DFT (PBE) gives a 2D form of SSeSi (remark: doubtful) an electron affinity of 5.3 eV. DFT (PBEsol) predicts that In substituting for Ge (site 9 of 9) in Ge3Si (space group Cm) (1 in 27) has a theoretical gap between filled and empty levels of 0.000 eV. DFT (PBEsol) gives the (11-20) surface of Sn2SeTe (space group R-3m) (4.3 Å film) an ionization potential of 4.8 eV. DFT-LDA gives trigonal BrPZn₂ (space group P3m1) a volume of 22 Å³/atom. PET-OMat-S (machine-learned potential) predicts that MnFe3B2 (space group Fmm2) has a shear modulus (Hill average) of 125.8 GPa, a Young's modulus (Hill average) of 297.1 GPa, a Poisson's ratio (Hill average) of 0.181, a longitudinal speed of sound in a polycrystal of 6.567 km/s, a transverse speed of sound in a polycrystal of 4.098 km/s and an elastic Debye temperature of 645.8 K. MACE-MPA-0 (machine-learned potential) gives the (10-10) surface of RhB (space group P63/mmc) (5.8 Å film) a surface energy of 2.5 J/m2. DFT (PBE) predicts that a neutral native sulfur interstitial (Sᵢ) in cubic gold(I) sulfide (space group Pn3̄m) (24-atom cell) has a largest shift of a host atom of 0.547 Å. PET-OMat-S (machine-learned potential) predicts that silicon incorporated on the boron sublattice (SiB) in hexagonal BMgO₃Rb (space group P6₃/mmc) (1 in 6) has a substitution energy of 1.4 eV. r2SCAN+D3(BJ) predicts that Br substituting for Te (next to 3 Hf) in Hf2TiSe4Te2 (space group P3m1) (12.5% Br) has a lattice constant a of 3.738 Å, a lattice constant c of 19.09 Å, a mean distance from the doped site to its 3 nearest neighbours of 2.763 Å and a change in volume per atom of -0.852 %. MACE-MPA-0+D3(BJ) (machine-learned potential) predicts that the (112̄0) trigonal ordered Cd₀.₅Hg₀.₅S₀.₅Se₀.₅ surface (space group P3m1) (6.5 Å film) has a surface energy of 0.4 J/m2. DFT (PBEsol) predicts that As substituting for Si in B20 NiSi (space group P213) (1 in 16) has a substitution energy of 1.3 eV. MACE-MPA-0 (machine-learned potential) predicts that SiGeO4 (space group I-4m2) has a volume of 19 Å³/atom. DFT-LDA predicts that cubic niobium pyrophosphate (space group Pa3̄) (remark: doubtful) has a density of states within about 0.4 eV of the Fermi level of 0.416 states/eV per atom. PBE+D3(BJ) predicts that a 2D form of rhombohedral molybdenum disulfide (4 layers) has a cleavage energy of 0.6 J/m2. r2SCAN meta-GGA predicts that B substituting for N (site 1 of 2) in Ti5C2N3 (space group C2/m) (4.76% B) has a lattice constant a of 10.02 Å, a lattice constant b of 3.021 Å, a lattice constant c of 7.415 Å, a mean distance from the doped site to its 6 nearest neighbours of 2.159 Å and a change in volume per atom of 0.496 %. r2SCAN meta-GGA predicts that antimony incorporated on the silicon sublattice (SbSi) in zinc-blende silicon carbide (1 in 16) (remark: doubtful: the moment doesn't fit the electron count, so bands are partly filled on this k-mesh) has a theoretical widest gap near the Fermi level of 1.637 eV and a theoretical gap between filled and empty levels of 0.000 eV. As measured, undoped SiC (3C, F-43m) has a band gap of 2.36 eV (300 K).